First-principles data

Li3Pb [Fm-3m] by DFT (PBE) => ρ 5.04 g/cm3, decomposition energy ΔE_d (compound minus competing phases) -2 meV atom⁻¹, cohesion energy 2.27 eV/atom, DOS(E_F) 0.33 per eV per atom; vs measured: density 5.06 g/cm³ (β-Li3Bi type, X-ray density, X-ray diffraction)
Na4SnS4 [P-421c] by r2SCAN+rVV10 => ρ 2.69 g/cm3, decomposition energy ΔE_d (compound minus competing phases) -26 meV atom⁻¹, cohesion energy 3.41 eV/atom; vs measured: density 2.64 g/cm³ (tetragonal, directly measured)
YO [R-3m] by DFT (PBE) => ρ 4.44 g/cm3, decomposition energy ΔE_d (compound minus competing phases) 112 meV atom⁻¹, cohesion energy 6.52 eV/atom, DOS(E_F) 0.34 per eV per atom
Ba3FeO4 [P63/m] by r2SCAN+U => ρ 5.63 g/cm3, decomposition energy ΔE_d (compound minus competing phases) 39 meV atom⁻¹
Ni2CuGa [Fm-3m] by r2SCAN meta-GGA => ρ 9.19 g/cm3, decomposition energy ΔE_d (compound minus competing phases) 15 meV atom⁻¹, cohesion energy 4.25 eV/atom, DOS(E_F) 0.60 per eV per atom
YPt3B [P4mm] by r2SCAN meta-GGA => ρ 14.38 g/cm3, cohesion energy 6.48 eV/atom, DOS(E_F) 0.16 per eV per atom
CaAlF5 [C2221] by r2SCAN meta-GGA => ρ 3.09 g/cm3, decomposition energy ΔE_d (compound minus competing phases) 34 meV atom⁻¹, cohesion energy 5.43 eV/atom
KLi4BiI2 [R3m] by r2SCAN+rVV10 => ρ 3.60 g/cm3, decomposition energy ΔE_d (compound minus competing phases) 78 meV atom⁻¹, cohesion energy 2.60 eV/atom
Cs2RbCrO4 [P21] by r2SCAN+U => ρ 4.43 g/cm3, decomposition energy ΔE_d (compound minus competing phases) 3 meV atom⁻¹
RbNaBe2F6 [P-1] by r2SCAN meta-GGA => ρ 2.78 g/cm3, cohesion energy 4.80 eV/atom
NbI3 [P63/mcm] by r2SCAN meta-GGA => ρ 4.95 g/cm3, decomposition energy ΔE_d (compound minus competing phases) 24 meV atom⁻¹, cohesion energy 3.16 eV/atom
SbBr2F [Cm] by r2SCAN+D4 => ρ 4.26 g/cm3